DFT results

formula	case	theory	remark	result
interfacial Zn in the Ir(111)/Ta-TaN(0001) coincidence interface (Ta-terminated TaN, WC structure type)	area per solute 1.02 nm², supercell with 16:13 surface cells, rotation angle 13.9°, in-plane strains in TaN of 2.7% and 2.7%	r²SCAN	not checked against measurements; an idealized interface, with no sites tried inside the TaN; the host has moments that may be an artifact; the conductor would break within itself first	free-surface segregation energy, solute on the TaN fracture surface, referenced to a substitutional site in bulk iridium (negative if bound) -0.55 eV
Mg at the Σ9 (114)[1-10] symmetric tilt grain boundary in fcc Ir	one solute atom per 1.25 nm²	r²SCAN	not checked against measurements; the parted cell's thin grains changed as it relaxed	E<sub>seg</sub>^FS (substitutional site in bulk Ir → as-cleaved surface site, negative = bound) -0.72 eV